Calculated properties

Within r2SCAN meta-GGA, the (110) facet of rutile RuO₂ (O-terminated, with Ru₂O₂ beneath) is found to have a surface energy γ of 1.25 J/m2.